First-principles data

Formula	Symmetry	Method	Remark	Bulk modulus B [GPa]
Cs2ZnCl2F3	Cmmm	SevenNet-l3i5 (machine-learned potential)	-	21
Sc2SbTe	R-3m	DFT (PBEsol)	-	70
V6Mn4CoPd	I4/mmm	DFT (r2SCAN)	doubtful	100
InGa2AlN2As2	Cm	DFT (PBEsol)	-	102
RhIn2	P4/mmm	DFT (PBEsol)	-	111
Ni6Ga4AlIn	I4/mmm	DFT (PBEsol)	-	167
Ti2Si3	Fdd2	PET-OMAD-S (machine-learned potential)	-	144
Ba2ScZrO6	Fm-3m	PET-OMAD-S (machine-learned potential)	-	135
MgCu2S2Se	I-4m2	PET-MAD-S 1.6 (machine-learned potential)	-	72
Ti4Bi2SbAs5	Pm	PET-MAD-S 1.6 (machine-learned potential)	-	96
LaHTeS	Pm	hybrid DFT (HSE06)	-	28
AgPS	Pnma	DFT (PBEsol)	-	67
Li2AgSn	F-43m	DFT (PBEsol)	-	54
Be2Si2P3Sb	C2	DFT (PBEsol)	-	87
Zr2ZnIn	Cmmm	PET-OMAD-S (machine-learned potential)	-	103
WNb6Pd	I4/mmm	DFT (PBEsol)	-	206